K3AgF6 (space group P21/c) / r²SCAN (remark: has imaginary modes) / most imaginary phonon frequency: -29 cm-1 / highest phonon frequency: 470 cm-1 / highest longitudinal phonon frequency at gamma: 470 cm-1
PbZrO4 (space group I41/a) / r²SCAN (remark: has imaginary modes) / most imaginary phonon frequency: -47 cm-1 / highest phonon frequency: 683 cm-1
FeGe2O4 (space group Imma) / r²SCAN+U (remark: has imaginary modes) / most imaginary phonon frequency: -244 cm-1 / highest phonon frequency: 661 cm-1 / highest longitudinal phonon frequency at gamma: 661 cm-1
ScGaO3 (space group P63/mmc) / r²SCAN (remark: has imaginary modes) / most imaginary phonon frequency: -108 cm-1 / highest phonon frequency: 720 cm-1 / highest longitudinal phonon frequency at gamma: 720 cm-1
C6H8MnN2O4S (space group Cmcm) / r²SCAN+rVV10 (remark: has imaginary modes) / most imaginary phonon frequency: -49 cm-1 / highest phonon frequency: 3517 cm-1 / highest longitudinal phonon frequency at gamma: 3517 cm-1
pyrochlore In2Ru2O7 / r²SCAN (remark: has imaginary modes) / most imaginary phonon frequency: -39 cm-1
2H-BaMnO3 (space group P63/mmc) / r²SCAN+U (remark: has imaginary modes) / most imaginary phonon frequency: -28 cm-1 / highest phonon frequency: 687 cm-1 / highest longitudinal phonon frequency at gamma: 676 cm-1
Mg3ReH7 (space group P63/mmc) / r²SCAN (remark: has imaginary modes) / most imaginary phonon frequency: -119 cm-1 / highest phonon frequency: 1945 cm-1